First-principles data

Q: What does HSE give for a substitutional Pd impurity at the Hf site in monoclinic HfO₂ (charge -3, spin 1/2, about C1 symmetry, nucleus: Pd with 4 O at 2.09 to 2.26 Å, part of the defect and with the most spin) (remark: transition-metal guests' couplings missed their lab check; the orbital term is left out, and may be large)?
A: The principal ¹⁰⁵Pd hyperfine value (smallest in size) is 93.4 MHz, the principal ¹⁰⁵Pd hyperfine value (middle in size) is 104 MHz, the principal ¹⁰⁵Pd hyperfine value (largest in size) is 231 MHz and the core-polarization part of the isotropic ¹⁰⁵Pd hyperfine coupling is 27.6 MHz.